DFT results

stannite-type copper zinc silicon sulfide, positive charge carriers (holes)
functional: r2SCAN with spin–orbit coupling
peak relaxation-time-normalized power factor at 300 K with S at least 100 μV K⁻¹ in absolute value: 13 ×10¹⁰ W/(m K² s)

CsAg3S2 (C2/m), holes
functional: HSE06 with spin–orbit coupling
max. power factor/τ (T = 300 K): 12 ×10¹⁰ W/(m K² s)
max. power factor/τ (T = 600 K): 23 ×10¹⁰ W/(m K² s)
max. power factor/τ (T = 900 K): 34 ×10¹⁰ W/(m K² s)

SnHgAg2Te2Se2 (C2, No. 5), positive charge carriers (holes)
functional: r2SCAN with spin–orbit coupling
remark: The undoped crystal's own electrons and holes change the coefficient by 10 μV/K or more up to 10¹⁹ per cm³ at 300 K, up to 10¹⁹ at 600 K and up to 10²⁰ at 900 K, and the second set's often at heavier doping and lower temperature too. Those values, of which some even have their sign reversed, hang on the gap, and on giving electrons and holes the same relaxation time. r2SCAN usually makes a gap too narrow. HSE06 gives these bands a gap of 0.32 eV
peak relaxation-time-normalized power factor at 300 K with S at least 100 μV K⁻¹ in absolute value: 6.1 ×10¹⁰ W/(m K² s)
peak relaxation-time-normalized power factor at 600 K with S at least 100 μV K⁻¹ in absolute value: 28 ×10¹⁰ W/(m K² s)

Hg2GeSiP4 (I-4, No. 82), conduction electrons
functional: HSE06 with spin–orbit coupling
max. power factor/τ (T = 300 K): 5.0 ×10¹⁰ W/(m K² s)
max. power factor/τ (T = 600 K): 23 ×10¹⁰ W/(m K² s)
max. power factor/τ (T = 900 K): 51 ×10¹⁰ W/(m K² s)

La4N2S3 (Pnnm, No. 58), conduction electrons
functional: HSE06 with spin–orbit coupling
peak relaxation-time-normalized power factor at 300 K with S at least 100 μV K⁻¹ in absolute value: 5.0 ×10¹⁰ W/(m K² s)

hexagonal perovskite Ta4Ba5O15, conduction electrons
functional: HSE06 with spin–orbit coupling
max. power factor/τ (T = 300 K): 5.2 ×10¹⁰ W/(m K² s)
max. power factor/τ (T = 600 K): 18 ×10¹⁰ W/(m K² s)
max. power factor/τ (T = 900 K): 31 ×10¹⁰ W/(m K² s)

La2Be2O5 (lanthanum beryllate) (C2/c, No. 15), positive charge carriers (holes)
functional: HSE06 with spin–orbit coupling
max. power factor/τ (T = 300 K): 11 ×10¹⁰ W/(m K² s)
max. power factor/τ (T = 600 K): 26 ×10¹⁰ W/(m K² s)
max. power factor/τ (T = 900 K): 35 ×10¹⁰ W/(m K² s)

SnAg2BaTeS3 (P1, No. 1), conduction electrons
functional: HSE06 with spin–orbit coupling
peak relaxation-time-normalized power factor at 300 K with S at least 100 μV K⁻¹ in absolute value: 2.6 ×10¹⁰ W/(m K² s)